DFT results

compound & system & theory & remark & calculated band gap [eV] \\
\hline
a 6-layer stack of MoS2 in AbA CaC AbA BcB CaC AbA stacking & sites lettered from the bottom, anions in capitals & HSE06 on r2SCAN+rVV10 geometries & not checked against measurements & 1.4 \\